Calculated properties

formula & symmetry & functional & remark & ΔH$_{mix}$ relative to Na$_2$LaYS$_4$ (P2/m) and Na$_2$LaYTe$_4$ (P2/m) [meV/atom] \\
\hline
YLaNa$_2$Te$_2$S$_2$ & No. 10 & optB88-vdW & doubtful: it includes the strain energy of another functional's geometry & 76.59 \\